Simulation summary

A surface Ni atom (bonded to 4 Si, and to S of the adsorbate; 0.2 Å above the adsorbate-free surface's top heavy atom) beside intact adsorbed SO2 on pristine NiSi(010) in the Pnma setting with b as the smallest lattice parameter (coverage 0.89 per nm²) was studied in r2SCAN ΔSCF on r2SCAN+rVV10 geometries (remark: its lab check passed, but had no case like this; the thin slab distorts; the surface is metastable, as it has a lower form; its calibration, in a metal, may not carry over), where its binding energy of the Ni 2p3/2 photoemission line (zero at the Fermi level, calibrated using one measured line) equals 853.17 eV.